Calculated properties

Compound & Space group & Theory & Energy of the highest-frequency phonon mode [meV] \\
\hline
B2 ZrZn & - & r2SCAN & 31 \\
LaRh$_3$B$_2$ & P6/mmm & r2SCAN & 76 \\
Pt$_6$Si$_5$ & P2$_1$/m & PBEsol & 59 \\
Ca$_3$Pd & Pnma & r2SCAN & 26 \\